Simulation summary

DFT (r2SCAN) gives SiGe (P63/mmc) a volume of 17.8 Å³/atom. PET-OMat-S (machine-learned potential) predicts that Fe3Ag3Se4 (Cm, #8) has a bulk modulus of 49 GPa. DFT (LDA) gives a sheet of In3GaSe3S (-1.5% biaxial strain in its plane) (remark: doubtful) a reciprocal of the direction-averaged inverse hole effective mass of 0.304 m_0. PET-OMat-S (machine-learned potential) gives HfZr3Ti2N6 (Cm, #8) (+1% biaxial strain in the (001) plane, other dimensions held) a ΔE vs. the undeformed cell of 3.852 meV per atom and a mean in-plane stress σ∥ (positive = tensile) of 5.372 GPa. MACE-MPA-0 (machine-learned potential) gives YLuSi2O7 (C2) (remark: without LO-TO splitting) a top zone-centre optical mode of 1039 1/cm. PET-MAD-S 1.6+D3(BJ) (machine-learned potential) predicts that HfSSe (C2/m, #12) (at 1.5 GPa) has a min. optical phonon freq. at Γ (imag. as negative) of 56.21 1/cm. PBEsol+U predicts that SnSiO4 (Cmmm, #65) has a min. optical phonon freq. at Γ (imag. as negative) of 109.2 1/cm. MACE-MPA-0 (machine-learned potential) gives MoMn5Ir2 (Amm2, #38) (remark: without LO-TO splitting) a top zone-centre optical mode of 203 1/cm. DFT-PBE gives Zn3InAlO6 (R3m, #160) (+0.75% uniaxial strain along [11-20]) a calculated band gap of 1.26 eV. DFT-PBEsol gives In3GaBi4 (Pmm2, #25) (+2.4% biaxial strain in the (100) plane) a calculated band gap of 0.00 eV. DFT (r2SCAN) gives Sc2AlN3 (C2/m, #12) (remark: doubtful) an effective mass of electrons of 0.33 m_0. BLYP predicts that Ba4SrZr5O15 (Cmmm, #65) has a calculated band gap of 3.14 eV. PBE+U predicts that MgZn3O4 (Pmm2, #25) (+1.6% uniaxial strain along [100]) has a reciprocal of the direction-averaged inverse hole effective mass of 0.749 m_0, a ΔE vs. the undeformed cell of 1.116 meV per atom and a uniaxial stress (tension positive) of 2.065 GPa. MACE-MPA-0 (machine-learned potential) predicts that Y2Al5In (I4/mmm, #139) has a bulk modulus of 68 GPa. DFT-PBE gives W2NbCN2 (P3m1, #156) a volume of 10.7 Å³/atom. DFT-PBEsol gives LiTl (Fd-3m, #227) (on the lattice of LiCd) a calculated band gap of 0.00 eV. vdW-DF-cx predicts that ZrMn4Al8 (I4/mmm, #139) (at 6 GPa) has a volume of 13.6 Å³/atom. MACE-MPA-0 (machine-learned potential) predicts that CoNi2Si6 (Immm) (-3% uniaxial strain along [100]) has a ΔE vs. the undeformed cell of 6.446 meV per atom and a uniaxial stress (tension positive) of -5.016 GPa. DFT-PBEsol gives HgInGaS4 (Aem2, #39) a ρ_calc of 5.210 g/cc, a mean NN distance of 2.359 Å, a cell length a of 7.733 Å, a unit-cell edge length b of 7.622 Å, a c lattice constant of 11.10 Å and a mean S-site bond distance (CN = 3) of 2.444 Å. PBE+SOC gives TaN (Fm-3m, #225) (on the lattice of ZrN) an electronic density of states near the Fermi level (within about 0.2 eV) of 0.475 states/eV per atom. DFT-PBE gives WMo4 (Fmmm, #69) (+1% biaxial strain in the (001) plane) a volume of 16.1 Å³/atom. SevenNet-0+D3(BJ) (machine-learned potential) gives InS (P63/mmc) a min. optical phonon freq. at Γ (imag. as negative) of 20.16 1/cm. DFT-PBE predicts that a nanosheet of SbInSeTe2 (on the lattice of SbBiSeTe2) (remark: doubtful) has a valence band maximum below the vacuum level of 5.03 eV. DFT-PBEsol predicts that Fe3Ni3C2 (C2, #5) (-4.5% uniaxial strain along [001]) has a magnetization M of 0.78 μ_B/atom. PBE0@PBE predicts that BaSrZrSnO6 (P42/mmc) has a calculated band gap of 6.87 eV. DFT-PBEsol gives Ba2TiTaO6 (P4/mmm, #123) (-2% biaxial strain in the (001) plane) an electronic density of states near the Fermi level (within about 0.2 eV) of 0.206 states/eV per atom, a ΔE vs. the undeformed cell of 14.40 meV per atom and a mean in-plane stress σ∥ (positive = tensile) of -8.805 GPa. DFT-PBE predicts that GaAl2BN4 (Pm, #6) (at 3 GPa) has a cell length a of 4.837 Å, a unit-cell edge length b of 3.003 Å, a c lattice constant of 5.250 Å, a ρ_calc of 4.148 g/cc, a mean NN distance of 1.742 Å and a shortest N nearest-neighbour distance of 1.560 Å. rigid-ion Morse (force field) predicts that GeSi2O6 (C2, #5) (+1% uniaxial strain along [001]) has a volume of 13.9 Å³/atom. DFT-PBEsol gives TaWAl4 (Cmmm) a ρ_calc of 8.374 g/cc, a mean NN distance of 2.724 Å, a cell length a of 4.499 Å, a unit-cell edge length b of 9.282 Å, a c lattice constant of 4.489 Å and a mean Al-site bond distance (CN = 10) of 2.801 Å. DFT (r2SCAN) gives Ga2Al2PAs3 (P-4m2, #115) (+1% biaxial strain in the (001) plane) a min. optical phonon freq. at Γ (imag. as negative) of 77.21 1/cm, a mean high-frequency relative permittivity of 9.446 and a n∞ (orientational average) of 3.073. DFT-PBEsol predicts that TaNb3V2C3 (Cm) (+2.25% shear strain between [001] and [010]) has an electronic density of states near the Fermi level (within about 0.2 eV) of 0.406 states/eV per atom, a ΔE vs. the undeformed cell of 1.924 meV per atom and a shear stress τ of 2.135 GPa. mBJ predicts that CdZnTe2 (P3m1, #156) (-0.75% biaxial strain in the (0001) plane) has a reciprocal of the direction-averaged inverse hole effective mass of 0.375 m_0.